Computed values

Task: estimate the r²SCAN+rVV10 result for SbSnSr (Cmcm).
Answer: principal component of the electric field gradient at the antimony site -22.1 ×10²¹ V/m², asymmetry parameter of the electric field gradient at Sb 0.12, Sb quadrupolar coupling magnitude 291 MHz and position of the highest-frequency peak in the antimony NQR spectrum 87.0 MHz

Q: What does DFT (r2SCAN) give for Ba2H5Rh (I4mm)?
A: The principal component of the electric field gradient at the barium site is 5.93 ×10²¹ V/m², the asymmetry parameter of the electric field gradient at Ba is 0.83, the Ba quadrupolar coupling magnitude is 33.9 MHz, the position of the highest-frequency peak in the barium NQR spectrum is 18.8 MHz, the principal component of the electric field gradient at the rhodium site is -2.91 ×10²¹ V/m² and the asymmetry parameter of the electric field gradient at Rh is 0.00.

Q: What does DFT (r2SCAN) give for Co7Ni2Sc3 (R-3m)?
A: The principal component of the electric field gradient at the nickel site is 0.24 ×10²¹ V/m², the asymmetry parameter of the electric field gradient at Ni is 0.00, the Ni quadrupolar coupling magnitude is 0.955 MHz and the position of the highest-frequency peak in the nickel NQR spectrum is 0.477 MHz.

Task: estimate the DFT (r2SCAN) result for MnFeRu4Ga2 (P4/mmm).
Answer: principal component of the electric field gradient at the manganese site 0.26 ×10²¹ V/m², asymmetry parameter of the electric field gradient at Mn 0.74, Mn quadrupolar coupling magnitude 2.08 MHz, position of the highest-frequency peak in the manganese NQR spectrum 0.575 MHz, principal component of the electric field gradient at the iron site 0.26 ×10²¹ V/m² and asymmetry parameter of the electric field gradient at Fe 0.90

Task: estimate the DFT (r2SCAN) result for Ge2In5La4 (P2/m).
Answer: principal component of the electric field gradient at the germanium site -10.0 ×10²¹ V/m², asymmetry parameter of the electric field gradient at Ge 0.30, Ge quadrupolar coupling magnitude 47.4 MHz and position of the highest-frequency peak in the germanium NQR spectrum 7.85 MHz

Task: estimate the DFT (r2SCAN) result for FeSb2Zn (P-3m1).
Answer: principal component of the electric field gradient at the iron site -2.13 ×10²¹ V/m², asymmetry parameter of the electric field gradient at Fe 0.77, principal component of the electric field gradient at the zinc site -5.29 ×10²¹ V/m², asymmetry parameter of the electric field gradient at Zn 0.14, Zn quadrupolar coupling magnitude 15.6 MHz and position of the highest-frequency peak in the zinc NQR spectrum 4.66 MHz

Q: What does DFT (r2SCAN) give for Y3Ni4Ge2Si2 (Immm)?
A: The principal component of the electric field gradient at the nickel site is -2.75 ×10²¹ V/m², the asymmetry parameter of the electric field gradient at Ni is 0.38, the Ni quadrupolar coupling magnitude is 10.8 MHz, the position of the highest-frequency peak in the nickel NQR spectrum is 5.50 MHz, the principal component of the electric field gradient at the germanium site is 9.51 ×10²¹ V/m² and the asymmetry parameter of the electric field gradient at Ge is 0.94.

Q: What does DFT (r2SCAN) give for B6Ba2O12Pb (R-3c)?
A: The principal component of the electric field gradient at the barium site is 10.3 ×10²¹ V/m², the asymmetry parameter of the electric field gradient at Ba is 0.00, the Ba quadrupolar coupling magnitude is 58.8 MHz, the position of the highest-frequency peak in the barium NQR spectrum is 29.4 MHz, the principal component of the electric field gradient at the lead site is -15.8 ×10²¹ V/m² and the asymmetry parameter of the electric field gradient at Pb is 0.00.